Relaxed structures from a DFT study of the reaction Al(CH3)* → Al* + CH3* on Al-terminated γ-TiAl(110) precovered with 11.0 C per nm²

They can include metastable forms and reference structures, such as a clean host or a free molecule. Learned potentials proposed many of the starting structures, and made any amorphous part.

A slab (Al48C15Ti36), relaxed in rev-vdW-DF2 with the first 48 atoms held:
99
Lattice="12.1905 0 0 -4.0635 11.2331 0 0 0 25" pbc="T T F"
Al 0 1.404 6
Al 4.064 1.404 6
Al 8.127 1.404 6
Al 0 4.212 6
Al 4.064 4.212 6
Al 8.127 4.212 6
Al 0 7.021 6
Al 4.064 7.021 6
Al 8.127 7.021 6
Al 0 9.829 6
Al 4.064 9.829 6
Al 8.127 9.829 6
Ti 2.032 0 7.404
Ti 6.095 0 7.404
Ti 10.159 0 7.404
Ti 2.032 2.808 7.404
Ti 6.095 2.808 7.404
Ti 10.159 2.808 7.404
Ti -2.032 5.617 7.404
Ti 2.032 5.617 7.404
Ti 6.095 5.617 7.404
Ti -2.032 8.425 7.404
Ti 2.032 8.425 7.404
Ti 6.095 8.425 7.404
Al 0 1.404 8.808
Al 4.064 1.404 8.808
Al 8.127 1.404 8.808
Al 0 4.212 8.808
Al 4.064 4.212 8.808
Al 8.127 4.212 8.808
Al 0 7.021 8.808
Al 4.064 7.021 8.808
Al 8.127 7.021 8.808
Al 0 9.829 8.808
Al 4.064 9.829 8.808
Al 8.127 9.829 8.808
Ti 2.032 0 10.212
Ti 6.095 0 10.212
Ti 10.159 0 10.212
Ti 2.032 2.808 10.212
Ti 6.095 2.808 10.212
Ti 10.159 2.808 10.212
Ti -2.032 5.617 10.212
Ti 2.032 5.617 10.212
Ti 6.095 5.617 10.212
Ti -2.032 8.425 10.212
Ti 2.032 8.425 10.212
Ti 6.095 8.425 10.212
Al 8.128 1.357 11.462
Al 8.12 4.205 11.457
Al 4.073 9.758 11.484
Al 4.229 4.19 11.585
Al 4.095 6.936 11.583
Al -0.072 7.017 11.605
Al 8.091 7.107 11.569
Al 8.05 9.82 11.641
Al 4.213 1.421 11.728
Al -0.113 1.46 11.662
Al 0.076 9.796 11.7
Al -0.141 4.286 11.788
Ti 6.342 5.479 13.048
Ti 2.213 8.321 13.149
Ti 9.779 2.823 13.152
Ti 2.35 5.118 13.174
Ti 5.983 8.365 13.165
Ti 2.339 11.146 13.162
Ti 6.568 2.68 13.31
Ti 9.599 5.713 13.355
C 3.91 9.623 13.442
Ti 5.741 11.204 13.371
C 8.114 1.339 13.461
C 8.044 4.212 13.469
C 11.386 1.452 13.621
C 4.406 4.731 13.634
C 7.694 6.995 13.588
C 0.85 9.73 13.668
C 7.42 9.818 13.652
C 4.88 1.505 13.763
C -0.987 4.346 13.79
Ti -3.327 11.225 13.83
Al 3.538 2.911 14.143
Al 3.698 0.035 14.168
Ti 0.403 2.982 14.174
Ti 9.016 8.428 14.205
C 1.997 6.66 14.342
C -1.482 7.162 14.355
Al 4.078 6.6 14.541
Al 0.05 5.952 14.581
Al -0.549 8.781 14.605
C -1.911 10.197 14.728
Al 4.349 9.555 15.318
Al 8.368 1.512 15.436
C 5.37 7.874 15.375
Al 7.911 4.26 15.512
Al 7.083 6.832 15.559
Al 6.879 9.489 15.628
Al 11.075 1.266 15.655
C 5.563 11.104 15.66
Al 10.539 3.937 15.775
